CsFeO2 (I-42d, no. 122), transition: Néel | r2SCAN+U+rVV10 fit to orders, mean field | MFA antiferromagnetic transition temperature T_N by energy-mapping analysis: 1377 K
HeFe2F6 (Fm-3m) | r2SCAN+U fit to orders, mean field | MFA antiferromagnetic transition temperature T_N by energy-mapping analysis: 653 K